Compound & System & Functional & Remark & E − E$_{V}$ of amorphous La$_{2}$O$_{3}$ for the vertical +2 → +1 transition [eV] & E − E$_{V}$ of amorphous La$_{2}$O$_{3}$ for the vertical +1 → +2 transition [eV] & Configuration coordinate displacement ΔQ for the +2/+1 transition [amu^½ Å] \\
\hline
near-interfacial V_O in an amorphous La$_{2}$O$_{3}$/HfO$_{2}$ bilayer, both layers amorphous & 4.9 Å into the amorphous La2O3 from interface 1, at a site bonded to 4 La & DFT-HSE06 & one site in one model; the defect moves or rebonds away from this site; not converged with the cell's size; a lower structure may be missing; this method missed its lab check; includes rebonding & 4.59 & 2.32 & 15.9 \\